{"formula": "LaNi(010) surface", "sg": "Cmcm, orthorhombic", "case": "spin polarization neglected", "xc": "r2SCAN+rVV10", "work function [eV]": 2.46}
{"formula": "ReBe2", "sg": "Fd-3m, cubic", "observed": "ReBe2 (P63/mmc): density = 11.632 g/cm³ (X-ray density)", "xc": "PBE", "density [g/cm³]": 11.48, "cohesive energy [eV/atom]": 5.46, "states at Fermi level [per eV per atom]": 0.35}
{"formula": "RbBF4", "sg": "P42/nmc, tetragonal", "observed": "RbBF4 (Pnma): formation enthalpy = -1880 kJ/mol", "xc": "r2SCAN", "formation energy [eV per atom]": -3.24}
{"formula": "Ga2SbP", "sg": "I-42d", "xc": "HSE06", "calculated least direct gap [eV]": 1.71}
{"formula": "Zn-doped GaSe (10^18 cm⁻³) grown at 800 °C with an anion share of 1", "xc": "VASP (PBEsol)", "log10 of the holes per cm³": 17.68, "supersaturation [eV]": -0.0839}
{"formula": "1000 °C-grown Ge with 10^19/cm³ Ga doping", "xc": "VASP (PBEsol with hybrid band edges)", "remark": "in holes, at the solubility limit", "log10 of the doping limit per cm³": 20.74}
{"formula": "Cs2Cd2O3", "sg": "C2/m, monoclinic", "xc": "r2SCAN+rVV10", "volume [Å³ per atom]": 20.9}
{"formula": "LaScGe", "sg": "I4/mmm", "case": "(001) surface", "xc": "r2SCAN", "work function [eV]": 2.28}
{"formula": "PrFe2P2", "sg": "I4/mmm, tetragonal", "xc": "r2SCAN", "remark": "4f moments left out", "largest atomic moment [μB]": 2.31, "magnetisation [T]": 0.00, "size of the spin polarisation at Fermi level [%]": 0.0, "lead of parallel spins over the best other order [meV per magnetic atom]": -79}
{"formula": "400 °C-grown Si with 10^20.4/cm³ B doping", "xc": "VASP (PBEsol with hybrid band edges)", "remark": "in holes, at the solubility limit", "log10 of the doping limit per cm³": 17.23}
{"formula": "ThOSe(001) surface", "sg": "P4/nmm, tetragonal", "xc": "PET-MAD, on structures that it relaxed and DFT didn't", "remark": "on (001), nearest to Se and Th", "barrier to splitting gaseous H2O by a learned potential, which relaxed the structures [eV]": 0.60, "barrier to splitting adsorbed H2O by a learned potential, which relaxed the structures [eV]": 1.44, "transition-state energy for splitting H2O by a learned potential, which relaxed the structures [eV]": 0.60, "energy of H2O's fragments side by side by a learned potential, which relaxed the structures [eV]": 0.43}
{"formula": "NaCuO2", "sg": "C2/m, monoclinic", "case": "ion: Na, by: vacancy", "xc": "the learned potential PET-MAD (on structures that it relaxed and DFT didn't)", "migration barrier for Na by vacancies, by a learned potential [eV]": 0.06, "migration barrier for Na by vacancies in all three directions, by a learned potential [eV]": 2.35}
{"formula": "ThSc2ZrSb2", "sg": "P2221", "xc": "r2SCAN+rVV10", "remark": "the magnetic order is undecided", "magnetic moment [μB per atom]": 0.00}
{"formula": "Zn-doped GaAs (10^19.55 cm⁻³) grown at 1000 °C with an anion share of 0.6", "xc": "HSE (33% exact exchange) defect energies in mass action", "log10 of the holes per cm³": 19.55, "log10 of the solubility per cm³": 20.30, "supersaturation [eV]": -0.405}
{"formula": "CsSrF3", "sg": "R-3c", "case": "ion: F, by: vacancy, directions: 1", "xc": "a learned potential (on structures that it relaxed and DFT didn't)", "migration barrier for F by vacancies along the easiest path, by a learned potential [eV]": 0.38}
{"formula": "Ru2AuAl3(100) surface", "sg": "Cmmm, orthorhombic", "xc": "r2SCAN", "adsorption energy of whole H2 in r2SCAN [eV]": -0.96}
{"formula": "LiLuTe2", "sg": "I41/amd, tetragonal", "case": "H_i", "xc": "the study of a defect (r2SCAN+rVV10, against HSE06's band edges)", "defect's formation energy in mid-gap, under the growth that favours it [eV]": 1.86, "formation energy of interstitial H⁺ at the valence-band top, from H2 gas [eV]": 1.12}
{"formula": "−1% strained Rh(111) at 100 Pa and 60 °C", "xc": "RPBE", "remark": "counted from water less hydrogen", "energy of adsorbed O [eV]": 0.69}
{"formula": "gallium-doped Ge–40% Si alloy grown at 900 °C with a dopant concentration of 10^20 cm⁻³", "xc": "VASP (PBEsol with hybrid band edges)", "log10 of the holes per cm³": 20.00, "log10 of the solubility per cm³": 20.35, "supersaturation [eV]": -0.194}
{"formula": "anticotunnite Na2S", "xc": "HSE06", "calculated least direct gap [eV]": 3.23}
{"formula": "Na3IrCl6", "sg": "P-31c, trigonal", "xc": "HSE06", "calculated band gap [eV]": 3.78}
{"formula": "NiSbAs", "sg": "Pca21", "xc": "r2SCAN", "magnetic moment [μB per atom]": 0.00}
{"formula": "TlAg6Te4", "sg": "I4/mmm", "xc": "r2SCAN+rVV10", "volume [Å³ per atom]": 25.7}
{"formula": "Cl–Ge5–NC film with a strain of −2% and hole doping of 25×10¹² cm⁻²", "xc": "r2SCAN", "Stark shift of the gap [meV]": -36, "gate voltage [V]": -3.14, "capacitance-equivalent thickness [nm]": 1.55}
{"formula": "Li3ScBr6", "sg": "C2, monoclinic", "xc": "r2SCAN", "formation energy [eV per atom]": -1.81}
{"formula": "Hf2P3Se(001) surface", "sg": "P4/nmm, tetragonal", "xc": "r2SCAN+rVV10", "surface energy [J/m²]": 0.22}
{"formula": "C: diamond with 1 B and 1 S added, and 4 C removed, structure e72535", "xc": "Our DFT code (PBEsol)", "energy from the start [eV]": -0.96}
{"formula": "4H-SiC with aluminum doping of 10^20.2 cm⁻³ for a growth temperature of 2100 °C and an anion share of 0.8", "xc": "VASP (PBEsol)", "remark": "in holes, at the solubility limit", "log10 of the doping limit per cm³": 20.59}
{"formula": "RbLaPt4", "sg": "R-3m, rhombohedral", "xc": "r2SCAN+rVV10", "magnetic moment [μB per atom]": 0.00}
{"formula": "Ga4AlAs5", "sg": "Cmc21", "xc": "r2SCAN+rVV10", "volume [Å³ per atom]": 22.5}
{"formula": "Y3PdAg2In3", "sg": "P-6m2", "xc": "r2SCAN", "density [g/cm³]": 7.47, "energy above competing phases [meV/atom]": 57, "cohesive energy [eV/atom]": 3.87, "states at Fermi level [per eV per atom]": 0.59}
{"formula": "Y3Si5–Si junction (B fraction 1/3 in atomic layer 2, doping density N = 3 × 10²⁰ cm⁻³)", "xc": "PBEsol", "work of separation [J/m²]": 3.10, "Fermi level's depth in the slab's own bands [eV]": 0.00}